An antimony substitutional on cadmium (SbCd) in cadmium telluride (CdTe) was studied in r2SCAN+rVV10, where its Bader charge of the Sb atom in charge state +2 equals 0.63 e and its Bader charge of the Sb atom in charge state +1 equals 0.65 e.